DFT results

N trapped at a vacancy of B in TiB2 (P6/mmm) was studied in DFT (r2SCAN) (remark: not checked against measurements), where its base-10 logarithm of the number of vacancies per host atom needed to bind half of the nitrogen atoms at 100 °C equals -66.5, its base-10 logarithm of the number of vacancies per host atom needed to bind half of the nitrogen atoms at 400 °C equals -36.8 and its base-10 logarithm of the number of vacancies per host atom needed to bind half of the nitrogen atoms at 800 °C equals -23.0.